Simulation summary

Within r2SCAN+rVV10 on rev-vdW-DF2 geometries, an ordered monolayer of the thiol C12H23F3S (R-SH → RS* + ½ H2, R = 12,12,12-trifluorododecyl) on bare Ta(110) substrate (2-molecule cell, 3.72 molecules/nm²) (remark: this kind of calculation missed its lab check; such changes were mostly too negative) is found to have a change in work function on coating of -1.32 eV.
An ordered monolayer of the thiol C10H5F17S (R-SH → RS* + H*, R = 1H,1H,2H,2H-perfluorodecyl, H* on a surface anion) on bare rutile SnO2(110) (1.86 molecules per nm², 2 per cell) was studied in BEEF-vdW on rev-vdW-DF2 geometries (remark: this kind of calculation missed its lab check; sensitive to the slab's thickness; such changes were mostly too negative), where its change in work function on coating (the step in the vacuum level, with no band bending) equals -0.46 eV.
Within optB88-vdW on rev-vdW-DF2 geometries, an ordered monolayer of the carboxylic acid C13H10O2 (R-COOH → RCOO* + H*, R = biphenyl-4-yl, H* on a surface anion) on bare GaN(10-10) (3.04 molecules per nm², 1 per cell) (remark: this kind of calculation missed its lab check; such changes were mostly too negative) is found to have a change in work function on coating (the step in the vacuum level, with no band bending) of -1.52 eV.
An ordered monolayer of the amine C18H39N (R-NH2 → RNH2*, R = octadecyl) on bare ZrN(100) (4.77 molecules per nm², 1 per cell) was studied in BEEF-vdW on rev-vdW-DF2 geometries (remark: this kind of calculation missed its lab check; such changes were mostly too negative; its size may be too small, as electrons can leak through the layer), where its change in work function on coating equals -0.80 eV.
Within optB88-vdW on rev-vdW-DF2 geometries, an ordered monolayer of the carboxylic acid C11H5F17O2 (R-COOH → RCOO* + H*, R = 1H,1H,2H,2H-perfluorodecyl, H* on a surface anion) on clean (100) facet of MgO (2-molecule cell, 3.79 molecules/nm²) (remark: this kind of calculation missed its lab check; such changes were mostly too negative) is found to have a change in work function on coating (the step in the vacuum level, with no band bending) of 2.85 eV.
Within BEEF-vdW on rev-vdW-DF2 geometries, an ordered monolayer of the phosphonic acid C12H27O3P (R-PO(OH)2 → RPO3H* + H*, R = dodecyl, H* on a surface anion) on bare tetragonal SrTiO3(001), TiO2-ended (1-molecule cell, 3.3 molecules/nm²) (remark: this kind of calculation missed its lab check; such changes were mostly too negative) is found to have a change in work function on coating (the step in the vacuum level, with no band bending) of -0.84 eV.
An ordered monolayer of the carboxylic acid C13H23F3O2 (R-COOH → RCOO* + H*, R = 12,12,12-trifluorododecyl, H* on a surface anion) on bare monoclinic ZrO2(-111) (4.51 molecules per nm², 2 per cell) was studied in optB88-vdW on rev-vdW-DF2 geometries (remark: this kind of calculation missed its lab check; such changes were mostly too negative), where its change in work function on coating (the step in the vacuum level, with no band bending) equals 1.46 eV.